{"compound": "La6Si2Te3S", "space_group": "C2/m", "method": "r2SCAN+rVV10", "imaginary part of the interband dielectric function at 3 eV": 7.8, "imaginary part of the interband dielectric function at 5 eV": 8.5}
{"compound": "intermetallic SrAu10Zn2", "space_group": "Fmmm", "method": "r²SCAN", "imaginary part of the interband dielectric function at 3 eV": 6.3, "imaginary part of the interband dielectric function at 5 eV": 5.1}